At the r2SCAN+rVV10 level, Sn2SiO6 (space group P6322) shows an average volume per atom of 11 Å³/atom.
At the HSE06+D3 level, ScSbS3 (space group P21/m) shows an average volume per atom of 22 Å³/atom.
At the r2SCAN+rVV10 level, Sn2SiO4 (space group P2/c) shows an average volume per atom of 15 Å³/atom.
According to r2SCAN, Ti9N (space group R-3m) has an average volume per atom of 16 Å³/atom.
According to r2SCAN, Sc2HfSi (space group P63/mmc) has an average volume per atom of 20 Å³/atom.
According to r2SCAN, AcCoO3 (space group R-3c) has an average volume per atom of 12 Å³/atom.
According to r2SCAN, LiTi3CN3 (space group Pm-3m) has an average volume per atom of 9 Å³/atom.
At the r2SCAN level, Sc2HfN (space group P63/mmc) shows an average volume per atom of 17 Å³/atom.
According to r2SCAN, MgAu2GeS4 (space group P-42c) has an average volume per atom of 30 Å³/atom.
At the r2SCAN+U+rVV10 level, CoTa2O7 (space group C2/m) shows an average volume per atom of 13 Å³/atom.
According to r2SCAN, MoCo3Ni3 (space group Imm2) has an average volume per atom of 11 Å³/atom.
According to r2SCAN, Mn2Pd3S6 (space group P-3m1) has an average volume per atom of 21 Å³/atom.
According to r2SCAN+rVV10, BiRuF7 (space group P1) has an average volume per atom of 13 Å³/atom.
According to r2SCAN, Si8B12P (space group P-1) (treated as non-magnetic) has an average volume per atom of 13 Å³/atom.
According to r2SCAN, BaTi3Ga5 (space group P6/mmm) has an average volume per atom of 21 Å³/atom.
At the r2SCAN level, Zr6NS5O21F15 (space group P1) shows an average volume per atom of 17 Å³/atom.